Calculations on aqueous [Ir(C3H4N2)(H2O)5]³⁺ (octahedral, singlet, ligand bound by 1 ring N, protonated at ring N; ligand, in any protonation state: pyrazole) with B3LYP-D4/C-PCM with 12 explicit outer waters yield a mean iridium–ring nitrogen bond length of 2.013 Å, a mean iridium–oxygen distance for inner-sphere water ligands of 2.072 Å, a hydrogen-bond number NHB (donor: solute, acceptor: outer waters) of 10 and a hydrogen-bond number NHB (donor: outer waters, acceptor: solute) of 1.